Simulation summary

Task: estimate the r²SCAN+rVV10 result for the reaction O-H* + Ru(chd)(CO)3 → O-Ru(CO)3(chd·H)* (Ru(chd)(CO)3 = tricarbonyl(1,3-cyclohexadiene)ruthenium) at a full inhibitor layer of butylphosphonic acid (bound by BuPO3H2 + OH* → PC4H10O3* + H2O; 0.7 per nm²) on methylated amorphous SiO2 with 2.8 × 10¹⁴ Si-CH3/cm² and 1.4 × 10¹⁴ OH/cm² (SiOCH model) (supercell area of 1.45 nm²) (remark: not checked against measurements; a higher saddle may lie on the way; an unconfirmed saddle; one patch of a glass that a learned potential made; the slab may have a lower form).
Answer: transition-state energy relative to the separated reactants 2.50 eV, surface reaction barrier starting from the adsorbed state 3.18 eV and transition-state energy difference between the inhibited and uninhibited surfaces (inhibited − uninhibited, each at its best site) 1.89 eV

Task: estimate the rev-vdW-DF2//r²SCAN+rVV10 result for the reaction RuCp2 → C10H9Ru* + H* (by C-H scission; RuCp2 = bis(cyclopentadienyl)ruthenium) at a full inhibitor layer of pyridine (bound by pyridine → pyridine*; 2.5 per nm²) on clean (0001) surface of ruthenium (supercell area of 1.57 nm²) (remark: not checked against measurements; the inhibitors move aside, over an unknown barrier).
Answer: transition-state energy relative to the separated reactants 0.73 eV, surface reaction barrier starting from the adsorbed state 1.40 eV, transition-state energy difference between the inhibited and uninhibited surfaces (inhibited − uninhibited, each at its best site) 2.45 eV and ΔEr for forming the adsorbed products from the non-interacting reactants -0.09 eV